Calculated properties

Cd2Ge2P3Sb (No. 5) by r2SCAN+rVV10 => mean electron mass 0.08 electron masses
In2C3N6 (No. 12) by r2SCAN meta-GGA => mean electron mass 0.62 electron masses
Ag2HgGeTe3S (No. 8) by r2SCAN meta-GGA => mean electron mass 0.08 electron masses
WSe3 (tungsten selenide) (No. 57) by HSE06 hybrid DFT => mean electron mass 0.30 electron masses